MgZn (Pmma, No. 51) was studied in PET-OMAD-S (machine-learned potential) (remark: doubtful: the cell and its end members may not have kept one structure), where its ΔH_mix from the P63/mmc end members Mg and Zn equals -76.09 meV atom⁻¹.